First-principles data

SnSi5C3Ge3 in P3m1, trigonal, +0.5% uniaxial strain along [0001] | DFT-PBE | near-Fermi-level density of states (DOS, window half-width ≈ 0.4 eV) 0.133 states/eV per atom | strain energy 0.307 meV/atom | stress along the uniaxial loading direction (positive for tension) 1.229 GPa
Li2TaNbO6 in R-3 | DFT-r2SCAN | electron band mass 0.65 m_0
AlGa3N4 in P-43m, cubic | DFT-PBEsol (remark: without LO-TO splitting) | maximum zone-center phonon frequency (no LO-TO splitting) 693 cm⁻¹
TiWCo6 in P4/mmm | EAM (force field) | lowest optical phonon frequency at Γ (imaginary shown as negative) 127.3 cm⁻¹